According to hybrid DFT (HSE06), N occupying the oxygen site in underdense a-InGaZnO4 (ρ = 5.24 g cm⁻³) (at an O site originally bonded to Ga at 1.82 Å, In at 2.15 Å, In at 2.19 Å) (remark: a learned potential made the glass; not checked against measurements, and a related check on crystals missed; one site in one model) has an ε(−1/+1) − Ev of 1.63 eV. At the RPBE//r2SCAN+rVV10 level, the etch step (*Ge)GeF3 + HF(g) → *GeH + GeF4(g) (HF breaking the last Ge-Ge back bond; once the site has reacted with 2 HF) on Si0.5Ge0.5(100) (2×1) reconstruction with one H on each atom of the dimers (1.22 nm² cell) (remark: r2SCAN+rVV10 missed its lab check on barriers; a lower path may exist; one random arrangement of the alloy) shows an activation energy from the adsorbed state of 2.24 eV, an energy of the transition state relative to the isolated reactants of 2.11 eV and a reverse reaction barrier with the products still adsorbed of 1.91 eV.